{"formula": "Pb2CdS2Se", "sg": "P1", "case": "(010) surface, 8.4 Å film", "xc": "GAM", "electron affinity (EA) [eV]": 3.58}
{"formula": "ordered In2SSe1.5Te0.5", "sg": "#6", "case": "sheet, 2L", "xc": "HSE06+D3", "remark": "doubtful", "electron affinity (EA) [eV]": 5.75}
{"formula": "ytterbium dibromide (YbBr2)", "sg": "#60", "case": "(110) surface plane, thickness t = 10.1 Å", "xc": "r²SCAN", "electron affinity (EA) [eV]": 2.47}
{"formula": "ordered AlP0.5Sb0.5(110) surface", "sg": "#122", "case": "thickness t = 6.2 Å", "xc": "r²SCAN", "electron affinity (EA) [eV]": 4.99}
{"formula": "MgPb4Se5", "sg": "C2/m", "case": "(110) surface, 12.0 Å film", "xc": "HSEsol", "electron affinity (EA) [eV]": 3.38}
{"formula": "InGaSe3", "sg": "P21/m", "case": "sheet, 4 layers", "xc": "rVV10", "electron affinity (EA) [eV]": 5.06}
{"formula": "K2NiF4-type calcium orthosilicate(001) surface", "sg": "#139", "case": "thickness t = 11.6 Å", "xc": "LDA", "electron affinity (EA) [eV]": 1.14}
{"formula": "PdSe6I2", "case": "sheet", "xc": "HSE06+D3(BJ)", "electron affinity (EA) [eV]": 4.21}
{"formula": "LaYS3", "sg": "P21/m", "case": "(100) surface, 15.6 Å film", "xc": "r²SCAN", "electron affinity (EA) [eV]": 4.30}
{"formula": "ordered In0.8Ga0.2As0.8Sb0.2(100) surface", "sg": "#119", "case": "thickness t = 8.6 Å", "xc": "GGA-PBEsol", "electron affinity (EA) [eV]": 4.08}
{"formula": "theta-aluminum(III) oxide(100) surface", "case": "thickness t = 11.5 Å", "xc": "PBEsol+D3(BJ)", "electron affinity (EA) [eV]": 2.46, "experiment": "Al2O3 (amorphous): electron affinity 3 eV"}
{"formula": "AlSe", "sg": "P63mc", "case": "sheet, 4 layers", "xc": "LDA", "electron affinity (EA) [eV]": 4.33}